SnGe4C (space group I-4m2), (100) surface, 5.7 Å film, hydrogen-capped by r²SCAN+SOC (remark: doubtful: it includes the strain energy of another functional's geometry) => γ (relative to bulk and molecular H2) -0.147 J/m²
SnGe (space group P63mc), (10-10) surface, 11.2 Å film, hydrogen-capped by GGA-PBEsol => γ (relative to bulk and molecular H2) 0.369 J/m²
monoclinic Ge5Si(010) slab (space group P21/m, no. 11), H-terminated 4.0 Å slab by r²SCAN => γ (relative to bulk and molecular H2) 0.277 J/m²
GeSi2 (space group P21/m), (010) surface, 7.8 Å film, hydrogen-capped by SevenNet-0 (machine-learned potential) => γ (relative to bulk and molecular H2) 0.077 J/m²